Calculated properties

Task: estimate the r²SCAN ΔSCF on r²SCAN+rVV10 geometries result for a Si atom (in Cl5Si2; bonded to 2 Cl and Si, and to O of the surface) of the adsorbed product of the step O-H* + Si2Cl6 → O-Si(SiCl3)Cl2* + HCl (SiCl3 = trichlorosilyl) on Ge(100)-(2×1) with every dimer capped by one OH and one H, the OH groups aligned on one side of the row (coverage 0.78 × 10¹⁴ cm⁻²) (remark: its lab check passed, but had no case like this; the product may have lower forms).
Answer: Si 2p3/2 BE (vs. E_vac of the adsorbate-free surface, one-point calibration to experiment) 107.26 eV

Task: estimate the PBEsol ΔSCF on r²SCAN+rVV10 geometries result for a surface Si atom (bonded to 2 Si, and to O and Ru of the adsorbate; 2.4 Å below the adsorbate-free surface's top heavy atom) beside reacted RuO4 (split into ORu (on Si) and 3 × O (on Si)) on Si(100)-(2×1) with every dimer capped by one NH2 and one H, the NH2 groups aligned on one side of the row (coverage 0.85 × 10¹⁴ cm⁻²) (remark: its lab check passed, but had no case like this; other products may be lower).
Answer: Si 2p3/2 BE (vs. E_vac of the adsorbate-free surface, one-point calibration to experiment) 104.09 eV and Si 2p3/2 relative binding energy (substrate line set to zero) 0.71 eV

Q: What does PBEsol ΔSCF on r²SCAN+rVV10 geometries give for a Si atom (in C8H20N2Si; bonded to H and 2 N, and to 2 Mo of the surface) of reacted SiH2(NEt2)2 (split into C8H21N2Si (on Mo) and H (on Mo)) on bare Mo(110) (coverage 0.65 per nm²) (remark: its lab check passed, but had no case like this; other products may be lower)?
A: The Si 2p3/2 binding energy (referenced to the Fermi level, calibrated to one measured line) is 100.56 eV.

Task: estimate the HSE06 ΔSCF on r²SCAN+rVV10 geometries result for a Si atom (in Cl5Si2; bonded to 3 Cl and Si) of the adsorbed product of the step O-H* + Si2Cl6 → O-Si(SiCl3)Cl2* + HCl (SiCl3 = trichlorosilyl) on hydroxylated monoclinic HfO2(001), with 7.6 bridging OH per nm² (coverage 0.95 per nm²) (remark: its lab check passed, but had no case like this; the product may have lower forms).
Answer: Si 2p3/2 BE (vs. E_vac of the adsorbate-free surface, one-point calibration to experiment) 107.23 eV